DFT results

## gaseous Ce2(OtBu)8 in the saturated vapor over solid Ce2(OtBu)8, P21/c phase, molecular solid, 2 formula units in each primitive cell
PBE0-D4//rev-vdW-DF2 results
remark: the same calculation in rev-vdW-DF2 missed its lab check on differences between like compounds; melting and decomposition are ignored; this method overstates metal-organics' vapor pressures, on average over tenfold; a very soft mode may overstate the entropy and pressure
mole fraction at the temperature giving a vapor pressure of 1 Torr: 0.00039

## gaseous Hf2(C6H15NSi)2(NMe2)4 in the saturated vapor over solid Hf2(C6H15NSi)2(NMe2)4 (C6H15NSi has SMILES CC(C)(C)[Si](C)(C)[N-2]), molecular crystal, space group P21/c, 2 formula units per primitive cell
r2SCAN-D4//rev-vdW-DF2 results
remark: the same calculation in rev-vdW-DF2 missed its lab check on differences between like compounds; melting and decomposition are ignored; this method overstates metal-organics' vapor pressures, on average over tenfold
mole fraction at the temperature giving a vapor pressure of 1 Torr: 1